monoclinic SnAg2Mg8 (space group C2/m) by r²SCAN => minimum magnesium–silver bond distance d_min 2.71 angstrom, minimum magnesium–tin bond distance d_min 2.95 angstrom